First-principles data

SiH3(NMe2) adsorbed on Si(100)-(2×1), with one OH and one H on each dimer, and every OH on the same side of the row, coverage 0.85 per nm², intact
functional: ωB97M-V//r2SCAN+rVV10
remark: not checked against measurements
energy of adsorption, negative when adsorption is favorable: -0.64 eV

first intermediate in the aqueous cleavage of the Si-O bond of Si(OH)3-OSi(OH)3 (a cluster model of SiO2) by water (helped by H3PO4), 3 further explicit waters, etchant at 1 mol/L, associative path; at this point: adduct
functional: B3LYP-D4/C-PCM
Si–O(leaving group) distance: 1.646 Å

gas-phase reaction HfEt4 → HfEt3 + Et
functional: a collision-limit estimate on r2SCAN-D4//PBE0-D3(BJ)
remark: not checked against measurements
upper limit of log10 k∞ (k∞ in s⁻¹) at 200 °C: -12.6
upper limit of log10 k∞ (k∞ in s⁻¹) at 300 °C: -7.0
upper limit of log10 k∞ (k∞ in s⁻¹) at 400 °C: -3.1

amorphous In-Zn oxide (In:Zn = 1:2), O atom (bonded to 3 In and 1 Zn at 2.04 to 2.25 Å), defect-free, quenched sample 1
functional: LAK on r2SCAN geometries
remark: such values missed their lab check; a learned potential made the glass
¹⁷O QCC (C_Q): -2.43 MHz

intermetallic TiNi₂Cu (#59), cell chosen so that a < b
functional: GGA-PBEsol
remark: not checked against measurements
electron-phonon interaction constant lambda: 0.215
transport electron-phonon coupling constant λtr along a: 0.206
transport e-ph coupling strength in the b direction, λtr,b: 0.213
transport electron-phonon coupling strength λtr for current along c: 0.232
logarithmic mean phonon energy, ω_log: 21.2 meV

bare (-111) surface of monoclinic ZrO₂, C atom (bonded to 3 H and C; one of 2 alike) of intact adsorbed acetylacetone (enol), 0.75 nm⁻² coverage
functional: r2SCAN ΔSCF on r2SCAN+rVV10 geometries
remark: its lab check passed, but had no case like this; at best metastable, as a reacted form is lower
C 1s XPS peak position on a binding-energy scale zeroed at the adsorbate-free surface's vacuum level and calibrated with one measured line: 289.83 eV

alpha-aluminium oxide, P_Al defect, total magnetic moment 0 μB for q = -2 and 1 μB for q = -3
functional: HISS
remark: one charge is never the lowest (negative U); such values missed their lab check
photoluminescence linewidth at 0 K for recombination of a valence-band hole with the defect in charge state -3: 0.77 eV

gaseous Nb(OH), name: hydroxoniobium
functional: ωB97X-D3(BJ)
niobium–oxygen distance: 1.908 Å

bare TiN(100), F atom (in F2S, which has no bond to the surface; bonded to S; one of 2 alike) of reacted SF6 (split into F2S (with no bond to the surface) and 4 × F (on Ti)), coverage 0.86 per nm²
functional: RPBE ΔSCF on r2SCAN+rVV10 geometries
remark: not checked against measurements; other products may be lower; a charge-transfer final state, so the main line may lie higher
ΔBE(F 1s) vs. F bonded to S in SF₆(g) (adsorbate-free surface work function Φ added): -5.96 eV

gaseous i-Si4H10, name: isotetrasilane
functional: ωB97M-V//ωB97X-D3(BJ)
weight of Si-centered 3p orbitals in the relaxed anion's excess-electron orbital: 54 %
weight of Si-centered 3s orbitals in the relaxed anion's excess-electron orbital: 25 %
weight of H-centered 1s orbitals in the relaxed anion's excess-electron orbital: 14 %
fraction of the relaxed anion's excess-electron orbital outside the occupied free-atom shells: 7 %
r.m.s. radius of the attached electron's orbital in the geometry-optimised anion: 2.7 Å

the gas-phase reaction GaMeCl2 → GaCl2 + Me
functional: a collision-limit estimate on ωB97M(2)//PBE0-D3(BJ)
remark: not checked against measurements
upper limit of log10 k∞ (k∞ in s⁻¹) at 200 °C: -17.6
upper limit of log10 k∞ (k∞ in s⁻¹) at 300 °C: -11.4
upper limit of log10 k∞ (k∞ in s⁻¹) at 400 °C: -7.1

anatase TiO2 with 1 Zn for Ti and 2 Sb for Ti in 8 formula units, lowest arrangement found, stress-free, space group P2
functional: r2SCAN+rVV10
remark: not checked against measurements
average bond length at the Ti sites: 1.945 Å
d_min of Ti bonds: 1.859 Å
effective CN of Ti atoms: 5.7
greatest distance of any Ti atom from its ideal site: 0.09 Å
average bond length at the Sb sites: 1.970 Å
d_min of Sb bonds: 1.940 Å

Mo(110) clean surface, reaction NMe2* → MeN=CH2* + H* (ligand's decomposition on a metal; following HNMe2 → NMe2* + H), 1.12 nm² supercell
functional: r2SCAN+rVV10
d(C–H) at the TS (bond cleaved): 1.47 Å
lower bound on the magnitude of the imaginary frequency at the transition state: 1053 cm^-1

kotulskite (palladium monotelluride), DFT-r2SCAN optimised crystal structure
functional: r2SCAN + Boltzmann transport with a constant mean free path
remark: this method missed its lab check; the mean Hall coefficient's sign depends on the scattering that is assumed; the bands' parts of the mean Hall coefficient nearly cancel, so unequal scattering could change even its sign
ordinary Hall coefficient R0 at 295 K in a weak field parallel to a (negative for electron-like carriers): -0.330 ×10⁻¹⁰ m³/C
weak-field ordinary Hall constant at 295 K for a c-axis field (positive if hole-like): -3.34 ×10⁻¹⁰ m³/C
orientation-averaged normal Hall coefficient at 295 K (low field, negative for n-type conduction): -1.33 ×10⁻¹⁰ m³/C

amorphous In-Ga-Zn oxide (In:Ga:Zn = 2:3:1), O atom (bonded to 2 Ga and 1 Zn; 2.74 Å from the defect) at an O vacancy (charge 0; the missing O was bonded to 1 In and 2 Ga; nearest metals In at 1.4 Å, Ga at 2.0 Å, Ga at 2.5 Å, Zn at 3.5 Å and Ga at 3.5 Å)
functional: HSE06 on r2SCAN geometries
remark: such values missed their lab check; a learned potential made the glass
¹⁷O QCC (C_Q): 4.76 MHz

electron-impact dissociative attachment of SiBrI₂ gas forming SiBrI and I⁻
functional: B2GP-PLYP-D3(BJ)//ωB97X-D3(BJ)
remark: not checked against measurements
thermochemical threshold Eth(0 K): -1.34 eV

IGZO (InGaZnO₄) (#10), Zn_Ga defect, Ga and Zn ordered in rows, charge 0, spin 1/2, about Cs symmetry, nucleus: O with 1 Ga at 1.94 Å and 3 In at 2.21 to 2.25 Å, 2.73 Å from the atom with the most spin
functional: HSE
¹⁷O HFC principal value Aii (lowest in magnitude): 3.76 MHz
¹⁷O A-tensor eigenvalue of intermediate magnitude: 3.84 MHz
¹⁷O principal hyperfine coupling constant (largest in magnitude): -12.0 MHz
core contribution to the ¹⁷O Fermi contact term: 4.25 MHz

Ru2Si (Pnma), jump of one host Ru atom into a neighboring Ru vacancy, 2.73 Å jump with fractional vector 0.15, 0, -0.35, from the 4c Ru site whose nearest neighbor is Si at 2.45 Å to the 4c Ru site whose nearest neighbor is Si at 2.44 Å
functional: LAK + a wind-force scattering model
remark: the same calculation in r2SCAN missed its lab check; the calculated sign isn't robust; its sign is often wrong in transition metals
electron-wind parameter K = ρZ_wind for I ∥ jump vector, counted negative when the wind drives the atom along the electron flow: -65 uOhm cm

an O vacancy in amorphous In-Ga-Zn oxide (In:Ga:Zn = 5:1:6), 162-atom sample no. 3, Fermi level at the conduction band minimum, against ½O2
functional: HISS
remark: a learned potential made the glass; not checked against measurements; the highest saddle's energy is only estimated; corrected for the glass's own relaxation
combined formation (lowest) and long-range migration energy, E_f + Eb, in the +2 charge state: 3.96 eV

an extra Al atom in amorphous ZrO2, charge +3, Fermi level at mid-gap, mean over cells' lowest sites
functional: DD-PBE0 on r2SCAN geometries
remark: not checked against measurements; a learned potential made the glass
E_sol vs. isolated Al atom: -8.21 eV

gas-phase dissociative electron attachment e⁻ + ZrCpBr → ZrCp⁻ + Br
functional: ωB97M-V//ωB97X-D3(BJ)
remark: not checked against measurements; spin-contaminated
thermochemical threshold Eth(0 K): 4.28 eV

OH-terminated amorphous HfO₂ (6.7 OH nm⁻²), surface Hf atom (bonded to 6 O, and to N of the adsorbate; 3.2 Å below the adsorbate-free surface's top heavy atom) beside intact adsorbed trimethyl(pyrrolidino)silane, 0.84 nm⁻² coverage
functional: HSE06 ΔSCF on r2SCAN+rVV10 geometries
remark: its lab check passed, but had no case like this; one small patch, and a learned potential made the glass; its calibration, in a metal, may not carry over; less sure for a transition metal in a compound
Hf 4f7/2 XPS peak position on a binding-energy scale zeroed at the adsorbate-free surface's vacuum level and calibrated with one measured line: 20.81 eV

tantalum monocarbide (TaC) (#225), solute Ru atoms, chemical-potential range limited by precipitation of the pure elements or by vacancies forming spontaneously, without other compounds as competing phases
functional: optB86b-vdW on r2SCAN geometries
remark: not checked against measurements
activation energy for interstitial diffusion at equilibrium under Ta-rich conditions, referenced to the most stable site: 7.63 eV
activation energy for interstitial diffusion at equilibrium under C-rich conditions, referenced to the most stable site: 8.23 eV

wurtzite gallium(III) nitride, Feᵢ defect
functional: r2SCAN with HSE06 band edges
remark: a lower state may be missing
maximum stable charge state: 3 e
minimum stable charge q_min: 0.00 e

hydrogen-passivated silicon (001) surface with 2×1 periodicity, reaction BCl3(g) + H* → BCl2* + HCl(g) (exchange with a surface group; the two bonds swap partners) at a surface Ge atom next to Ge, 2.36 nm² supercell
functional: transition-state theory on RPBE//r2SCAN+rVV10
remark: not checked against measurements
log₁₀ of the rate of crossing the barrier from the gas, per free site, in s⁻¹, at p = 1 Torr and T = 400 °C: -11.8
log₁₀ of the rate of crossing the barrier from the gas, per free site, in s⁻¹, at p = 1 Torr and T = 600 °C: -8.5
log₁₀ of the rate of crossing the barrier from the gas, per free site, in s⁻¹, at p = 1 Torr and T = 800 °C: -6.3
log₁₀ of the rate of crossing the barrier from the gas, per free site, in s⁻¹, at p = 1 Torr and T = 1000 °C: -4.9

the gas-phase dissociative ionization e⁻ + WF(NH2) → WF⁺ + NH2 + 2 e⁻
functional: CCSD(T)//ωB97X-D3(BJ)
remark: not checked against measurements; a ground state's spin is unsure
thermochemical threshold Eth(0 K): 12.44 eV

monoclinic (P21/c) ZrO2 with Se on 6.25% of the anion sites, unstrained Zr₃₂O₆₀Se₄ supercell
functional: GGA-PBEsol
average clamped static dielectric constant: 24.7
smallest eigenvalue of the static εr tensor at zero strain change: 19.6
middle eigenvalue of the static dielectric tensor at fixed strain: 26.9
largest principal static relative permittivity ε^S: 27.4

Ni(CH₂CHCH₂)₂* → Ni(CH₂CHCH₂)* + CH₂CHCH₂* on Ni/Si-terminated NiSi(111)
functional: RPBE//rev-vdW-DF2
Ea from the adsorbed reactant: 0.82 eV
apparent activation energy relative to the gas-phase reactant: -0.97 eV

the gas-phase dissociative electron attachment e⁻ + AsH2 → AsH + H⁻
functional: B2GP-PLYP-D3(BJ)//ωB97X-D3(BJ)
remark: not checked against measurements
thermochemical threshold Eth(0 K): 2.34 eV

aqueous-phase silicon–nitrogen bond scission by two HF in silicon nitride modeled as the Si(NHSiH₃)₃-NH₂ cluster, with 3 extra water molecules treated explicitly, 1 mol L⁻¹ preassembled etchant, via an associative pathway
functional: r2SCAN-D4/SMD//B3LYP-D4
remark: this method missed its lab check; the change with temperature is unreliable; ωB97M-V's Si-N barriers are far below those from measured etch rates
log10(k_Eyring/s⁻¹) per bond at 80 °C with 1 mol/L pre-associated etchant: 9.2

reaction Ru(acac)3(g) + 33/17 BH3(g) → Ru(s) + 33/17 BH2OC(CH3)(CHC(CH3)(O))(g) + 15/17 CH3CHO(g) + 1.456 C2H4(g) + 0.6176 CO2(g), acac: acetylacetonate
functional: optB88-vdW//rev-vdW-DF2
remark: this method missed its lab check, putting depositions too far uphill
electronic energy of reaction: -2.95 eV
Gibbs free energy of reaction at 200 °C and 1 bar partial pressure of each gas: -4.47 eV
Gibbs free energy of reaction at 300 °C and 1 bar partial pressure of each gas: -4.79 eV
Gibbs free energy of reaction at 400 °C and 1 bar partial pressure of each gas: -5.10 eV

ZrN(100)-supported Ir_4 cluster (bare support), non-reacted adsorption configuration
functional: GGA-PBEsol
remark: the same calculation in r2SCAN+rVV10 missed its lab check
energy of the heaped or upright form less the flat-lying form: -0.94 eV